Simulation summary

According to r2SCANh, BiCu₁₆Ga₁₅Te₁₆S₁₆ (P1) has a net moment of 0.00 μB per atom.
According to RPBE, a (010)-oriented Ti₃CAs surface (Cmcm) (slab: large) has an adsorption energy of CO by RPBE of -2.238 eV.
At the the study of doping limits (r2SCAN, against HSE06's band edges) level, Ba₃Si₂As₄ (C2/c) shows a n-type doping limit below the conduction-band bottom of -0.49 eV.
According to r2SCAN+rVV10, the (105) surface of La3BiO2 (I4/mmm) has a work function of 2.80 eV.
At the HSE06, as a correction to r2SCAN level, a (110)-oriented Si₂ON₂ surface (Cmc2₁) shows an electron affinity by HSE06 of 1.16 eV and an ionisation energy by HSE06 at the most stable face of 7.73 eV.
At the the study of a defect (r2SCAN, against HSE06's band edges) level, interstitial As in Al2Si2O7 (C2/c) shows a defect's formation energy in mid-gap, under the growth that favours it of 5.08 eV and an interstitial's formation energy in mid-gap, from its element of 5.08 eV.
At the r²SCAN level, a (010)-oriented CrWO₄ surface (Cmmm) shows a work function of 4.92 eV.
According to r²SCAN, LiTiSi₂O₆ clinopyroxene (C2/c) has a volume of 10.6 Å³ per atom.
At the r²SCAN level, Mn₂ZnGa (P4/mmm) shows a largest atomic moment of 3.65 μB, a magnetisation of 0.00 T, a size of the spin polarisation at Fermi level of 0.00 % and a lead of parallel spins over the best other order of -55 meV per magnetic atom.
According to HSE, KZnP (P6₃/mmc) has a calculated least direct gap of 1.67 eV.
According to r²SCAN, a single arsenic impurity atom in hR24-WB₃ has a heat of solution of As on B's site of 4.69 eV, a heat of solution of As on B's site at saturation of 5.27 eV, a change of volume by one atom of As on B's site of 11.5 Å³ and a binding energy of As on B's site with a vacancy of 3.27 eV.
At the r²SCAN level, Nb2Cu (I4/mmm) shows a volume of 16.1 Å³ per atom.
According to r²SCAN, TaNb₃Se₂ (P4mm) has a density of 8.76 g/cm³, an energy above competing phases of 0 meV/atom, a cohesive energy of 6.00 eV/atom and a states at Fermi level of 0.65 per eV per atom.
According to r²SCAN, Ba₂Mg₆Si₃ (P6̄2m) has a net moment of 0.00 μB per atom.
According to r2SCAN+rVV10, interstitial O in Hg2ZnTe3 (Cc) has a binding energy of one added O atom of 0.58 eV, a volume that one added O atom takes up of 13.0 Å³ and a change of the cell's net moment with one O atom added of 0.00 μB.
According to the study of a defect in HSE06 (in r2SCAN's lattice), Mn at the Zn position in ZnInAlO₄ (Cmcm) has a defect's donor level by HSE06, below the conduction-band bottom of 2.25 eV and a defect's deepest level by HSE06, from the nearer band edge of 1.09 eV.
According to r²SCAN, θ-Ni₂Si (P6₃/mmc) has a bulk modulus of 228 GPa. Measurements on Ni2Si (orthorhombic Pbnm, Pnma) find a bulk modulus of 147 GPa (x-ray diffraction).
According to r²SCAN, the (10-10) surface of BaIr3Ga2 (P6/mmm) has a work function of 2.58 eV.
According to spin-polarised G0W0 from HSE06 (with r2SCAN+U's spin-orbit coupling added), LiNiSnO₄ (Imma) (start: HSE06) has a band gap by G0W0 from HSE06 with spin-orbit coupling of 2.58 eV, a splitting of the conduction edge between the spins by G0W0 from HSE06 with spin-orbit coupling of 0.84 eV and a margin from the conduction edge up to the lowest empty d level by G0W0 from HSE06 with spin-orbit coupling of 0.00 eV.
According to r²SCAN, a (130)-oriented Sr₂F₅ surface (Ibam) has a work function of 6.86 eV.
According to DFT-LDA, a (312)-oriented Hf₂Si surface (I4/mcm) has a surface energy of 2.51 J/m².
At the r²SCAN level, a (0001)-oriented YIr₃ surface (R3̄m) (remark: on (0001), next to Ir and Y) shows an energy of N2's fragments side by side in r2SCAN of -1.09 eV.
At the r2SCANh level, SrMg₂Bi₂ (P3̄m1) shows a calculated least direct gap of 1.45 eV, a calculated band gap with spin-orbit coupling of 0.84 eV, a density of 5.75 g/cm³ and an energy above competing phases of -112 meV/atom.
According to r²SCAN, Ba₂₄TiNb₁₅O₆₄ (R3m) has a calculated band gap of 0.00 eV.